The (001) surface of Ge in P43212 (7.1 Å film, hydrogen-capped) was studied in HSE06@PBE, where its ionisation energy equals 5.5 eV. Within EAM (force field), the (001) surface plane of cubic Co (cobalt) in Fm-3m, No. 225 (10.4 Å thick film) is found to have a surface energy per unit area of 2.5 J m-2. Experimentally, Co (Fm-3m) has a mean surface energy of 2.282 J/m² (high temperature, near melting point).